Compound  Space group  Method  Result
Te1 Zr3  #86  r²SCAN  electronic density of states N(E_F) with SO coupling 0.75 per eV per atom
Ba3 In2 Sn7  #166  r²SCAN  electronic density of states N(E_F) with SO coupling 0.40 per eV per atom
Cu1 Pt1 Rh1 Ta1  #119  r²SCAN  electronic density of states N(E_F) with SO coupling 0.38 per eV per atom; cohesive energy including spin-orbit coupling 6.05 eV/atom
Ga1 Pt6 Sc1  #123  r²SCAN  electronic density of states N(E_F) with SO coupling 0.69 per eV per atom
As1 Ni1 Sn1  #31  r²SCAN  electronic density of states N(E_F) with SO coupling 0.29 per eV per atom
RhPt2Zn5  I4/mmm  r²SCAN  electronic density of states N(E_F) with SO coupling 0.25 per eV per atom; cohesive energy including spin-orbit coupling 3.33 eV/atom
ordered Hf0.5Zr0.5Si  #31  r²SCAN  electronic density of states N(E_F) with SO coupling 0.20 per eV per atom; cohesive energy including spin-orbit coupling 6.15 eV/atom
Er2YbSe4  Pnma  r²SCAN+rVV10  electronic density of states N(E_F) with SO coupling 0.68 per eV per atom
AcRhSiN  P4/nmm  r²SCAN  electronic density of states N(E_F) with SO coupling 0.28 per eV per atom
Sb2 Sc3 Zr1  #115  r²SCAN  electronic density of states N(E_F) with SO coupling 0.70 per eV per atom
La2Ni4GeSb3  P-4m2  r²SCAN  electronic density of states N(E_F) with SO coupling 0.49 per eV per atom
ordered Hf0.5Zr4.5Sn  #123  r²SCAN  electronic density of states N(E_F) with SO coupling 1.08 per eV per atom
Hf1 Mg14 Sb1  #38  r²SCAN  electronic density of states N(E_F) with SO coupling 0.47 per eV per atom
Bi1 Cd1 Pu1 Sb1  #47  r²SCAN+rVV10  electronic density of states N(E_F) with SO coupling 0.93 per eV per atom
Pt2ZrIn  P63/mmc  r²SCAN  electronic density of states N(E_F) with SO coupling 0.52 per eV per atom
CeCuSn  P63mc  r²SCAN  electronic density of states N(E_F) with SO coupling 0.05 per eV per atom